First-principles data

## WSeS (space group Pm), (001) surface
r²SCAN+rVV10 results
surface energy: 0.17 J/m²

## AgCd3 (213) (space group I4/mmm)
r²SCAN results
remark: perhaps lowered by a distortion
surface energy: 0.52 J/m²

## LaPt4Ag (111) (space group F-43m)
r²SCAN results
surface energy: 1.53 J/m²

## Ti7Ta5C9 (001) (space group Cm)
r²SCAN results
surface energy: 2.99 J/m²

## InAl4Bi2Sb3 (space group C2), (22-3) surface
r²SCAN+rVV10 results
surface energy: 0.65 J/m²

## CaPdSi3 (101) (space group I4mm)
r²SCAN results
surface energy: 1.01 J/m²

## MnFeSi2 (space group P21), (001) surface
r²SCAN results
surface energy: 1.89 J/m²

## Li3SnGe2 (131) (space group Cmmm)
r²SCAN+rVV10 results
surface energy: 0.67 J/m²

## SrNiO3 (110) (space group C2/c), NM calculation
r²SCAN+U+rVV10 results
surface energy: 1.12 J/m²

## LiZnTiVN4 (010) (space group Pc)
r²SCAN results
surface energy: 1.50 J/m²

## Te8S (110) (space group C2)
r²SCAN results
surface energy: 0.19 J/m²

## La2MgC4 (102) (space group P4/mbm)
r²SCAN results
surface energy: 1.25 J/m²

## defect chalcopyrite CdAl2Te4 (101) (space group I-4)
r²SCAN+rVV10 results
surface energy: 0.57 J/m²

## Rh8ZnSi3 (space group Pm), (210) surface
r²SCAN results
surface energy: 1.95 J/m²

## AlBO3 (010) (space group Cc)
r²SCAN results
surface energy: 0.80 J/m²

## La3Cu3BiSb3 (10-17) (space group R3m)
r²SCAN results
surface energy: 0.47 J/m²